crystal & case & method & remark & thermodynamic threshold (T = 0 K) [eV] \\
\hline
dissociative ionization of gas-phase ZrF$_{2}$Cl by electron impact to give ZrFCl⁺ + F + 2e⁻ & - & ωB97M-V//ωB97X-D3(BJ) & not checked against measurements & 14.05 \\
the gas-phase dissociative ionization e⁻ + Zr(SH)2 → Zr(SH)⁺ + SH + 2 e⁻ & - & ωB97M-V//ωB97X-D3(BJ) & not checked against measurements; a ground state's spin is unsure & 10.40 \\
gas-phase ion-pair formation e⁻ + BMe2(iPr) → BMe2⁺ + iPr⁻ + e⁻ & - & PBE0-D3(BJ)//ωB97X-D3(BJ) & not checked against measurements & 10.36 \\
gas-phase EI fragmentation RuO$_{2}$H$_{2}$ + e⁻ → [RuO$_{2}$H]⁺ (rearrangement ion) + H + 2e⁻ & - & r2SCAN-D4//ωB97X-D3(BJ) & not checked against measurements & 12.13 \\
gas-phase dissociative electron attachment e⁻ + WF5(NHMe) → WF5⁻ + NHMe & - & PBE0-D3(BJ)//ωB97X-D3(BJ) & not checked against measurements & 0.98 \\
the gas-phase dissociative ionization e⁻ + BCl2(dmae) → BCl(dmae) + Cl⁺ + 2 e⁻ & dmae: 2-dimethylaminoethoxo & r2SCAN-D4//ωB97X-D3(BJ) & not checked against measurements & 18.00 \\
the gas-phase dissociative ionization e⁻ + CHF2CF2 → CHF2CF + F⁺ + 2 e⁻ & parent molecule: 1,1,2,2-tetrafluoroethyl radical & B2GP-PLYP-D3(BJ)//ωB97X-D3(BJ) & not checked against measurements & 22.19 \\
the gas-phase ion-pair formation e⁻ + LaCl2(SMe) → LaCl2⁺ + SMe⁻ + e⁻ & - & r2SCAN-D4//ωB97X-D3(BJ) & not checked against measurements & 7.85 \\
electron-induced heterolytic dissociation SnH$_{2}$(PH$_{3}$) → SnH$_{2}$⁻ + PH$_{3}$⁺ in the gas phase & - & ωB97M-V//ωB97X-D3(BJ) & not checked against measurements & 9.27 \\
dissociative ionization of gas-phase ZrCl$_{2}$ by electron impact to give ZrCl⁺ + Cl + 2e⁻ & - & ωB97M-V//ωB97X-D3(BJ) & not checked against measurements & 11.88 \\
the gas-phase dissociative electron attachment e⁻ + P(NMe2)3 → P(NMe2)2 + NMe2⁻ & - & ωB97M-V//ωB97X-D3(BJ) & not checked against measurements & 2.50 \\
gas-phase dissociative ionization e⁻ + TiF4(NMe3) → TiF4 + NMe3⁺ + 2 e⁻ & - & B2GP-PLYP-D3(BJ)//ωB97X-D3(BJ) & not checked against measurements & 8.74 \\